{"formula": "CrSi2O5", "sg": "C2/m", "xc": "r²SCAN+U+rVV10", "E_f [eV per atom]": -2.7}
{"formula": "gallium titanium sulfide (Ga2TiS5)", "sg": "C2/m", "xc": "r²SCAN+rVV10", "E_f [eV per atom]": -1.0}